compound  space group  case  method  remark  average outward displacement of the defect's nearest neighbors [Å]  maximum host-atom displacement [Å]
Ag3Al5  P2/m, no. 10  neutral Ag-on-Al antisite (next to 4 Ag and 8 Al), simulation box of 32 atoms  r²SCAN  -  0.014  0.064
In2AlSb3  Pmmn  neutral In vacancy (site 2 of 2), 24-atom cell  PBEsol  -  -0.202  0.682
MnZnF4  Pnc2, no. 30  neutral F vacancy defect (next to 1 Mn and 2 Zn), simulation box of 24 atoms  HSE06  not the ground state  -0.117  0.447
CuSnAsS4  Imma  neutral S vacancy (2-fold site), 28-atom cell  r²SCAN  -  0.537  0.538
HgZn2SSe2  I-4m2, no. 119  neutral Se-on-S antisite, simulation box of 30 atoms  r²SCAN  -  0.092  0.092
HfFe4Pt  F-43m, no. 216  neutral Pt vacancy defect, simulation box of 24 atoms  r²SCAN  -  -0.012  0.027
La3PdCu3  Imm2, no. 44  neutral Cu-on-La antisite (12-fold site), simulation box of 35 atoms  r²SCAN  -  -0.040  0.195
Ti2Cr2C3N  R-3m  neutral Ti-on-Cr antisite, 32-atom cell  r²SCAN  -  0.049  0.143
GaAl5  P-3m1  neutral Al-on-Ga antisite, 24-atom cell  r²SCAN  -  -0.004  0.009
ZrTi2In5  I4/mmm  neutral Ti vacancy, 32-atom cell  r²SCAN  -  -0.025  0.106
Pb6S5Te  C2/m, no. 12  neutral Pb vacancy defect (site 1 of 2), simulation box of 36 atoms  r²SCAN  -  0.116  0.269
Ca2Pd3Si  R-3m, no. 166  neutral Ca vacancy defect, simulation box of 24 atoms  r²SCAN  -  -0.052  0.598
Sc4Sb3Se  Cmmm, no. 65  neutral Sb-on-Sc antisite (next to 4 Sb and 2 Se), simulation box of 32 atoms  r²SCAN  -  0.092  0.164
Fr2RbBiF6  Fm-3m, no. 225  neutral Rb-on-Fr antisite, simulation box of 40 atoms  r²SCAN  doubtful: the cell's symmetry or starting geometry may have kept it from a lower structure  -0.071  0.071
ZrMnZn4  F-43m, no. 216  neutral Mn vacancy defect, simulation box of 24 atoms  r²SCAN  -  -0.008  0.140
Hf3ZrO8  Pm, no. 6  neutral Zr-on-Hf antisite (site 3 of 3), simulation box of 48 atoms  r²SCAN  -  0.007  0.018
Pt3Cu4  R3, no. 146  neutral Cu vacancy defect (site 1 of 2), simulation box of 28 atoms  r²SCAN  -  -0.014  0.027
Ra2FeTaO6  Fm-3m, no. 225  neutral Fe vacancy defect, simulation box of 40 atoms  r²SCAN  not the ground state  0.120  0.120
Zn2HfO4  Imma  neutral Zn vacancy (4-fold site), 28-atom cell  r²SCAN  -  0.160  0.250
ZrTi2VN4  F222, no. 22  neutral Zr vacancy defect, simulation box of 32 atoms  r²SCAN  -  0.011  0.203
PbGeP2O8  C2/c  neutral Ge vacancy, 48-atom cell  r²SCAN  -  0.247  0.517
Hf5Zn  P4/mmm, no. 123  neutral Hf vacancy defect (site 2 of 3), simulation box of 24 atoms  r²SCAN  -  -0.093  0.320
Nb4VC2N3  P3m1, no. 156  neutral Nb vacancy defect (site 4 of 4), simulation box of 40 atoms  r²SCAN  -  0.111  0.143
Be12Mo  I4/mmm, no. 139  neutral Mo vacancy defect, simulation box of 52 atoms  r²SCAN  -  0.029  0.060
Na2Ga2SSe3  C2, no. 5  neutral Na vacancy defect, simulation box of 48 atoms  PBEsol  -  -0.201  0.688
Ag3Zn3Al  P63/m, no. 176  neutral Zn-on-Al antisite, simulation box of 28 atoms  r²SCAN  -  0.001  0.022
In3Ga5P5As3  Pmm2, no. 25  neutral As vacancy defect (next to 4 In), simulation box of 32 atoms  r²SCAN  -  -0.283  0.316
NiAgS4  P2/c  neutral Ni-on-Ag antisite, 24-atom cell  r²SCAN  -  -0.208  0.399
Ti8Ta2C5  P-1, no. 2  neutral Ti vacancy defect (site 2 of 4), simulation box of 30 atoms  r²SCAN  -  0.060  0.090
La2RhAu3Zn4  P-4m2, no. 115  neutral Rh-on-Au antisite (4-fold site), simulation box of 30 atoms  r²SCAN  -  -0.054  0.215
europium(II) chloride  Pnma, no. 62  neutral Eu vacancy defect, simulation box of 24 atoms  PBEsol  -  0.137  0.316
Mg3In  P63/mmc, no. 194  neutral Mg-on-In antisite, simulation box of 24 atoms  r²SCAN  -  -0.003  0.017